First-principles data

| crystal | symmetry | system | theory | surface formation energy [J/m^2] |
|---|---|---|---|---|
| CaAl$_{2}$SnAs$_{4}$ | I$\bar{4}$2m | (110) surface plane | r2SCAN+rVV10 | 0.66 |